DFT results

At the revM06 level, K2Sb2SSe3 (space group P1) shows a theoretical band gap of 3.3 eV. At the DFT-HSE06 level, the orthorhombic intermetallic Pd<sub>2</sub>PtSn<sub>2</sub>(100) surface (space group Cmc2<sub>1</sub>) (6.5 Å thick) shows a theoretical band gap of 0.0 eV. According to DFT-HSE06, a (001) film of Sr3AgIn (about 11 Å thick ({110} on the underlying tetragonal axes)) has a theoretical band gap of 0.0 eV. According to HISS, cubic intermetallic Cu<sub>4</sub>Sn<sub>3</sub>Pb<sub>5</sub> (space group P-43m) has a theoretical band gap of 0.0 eV.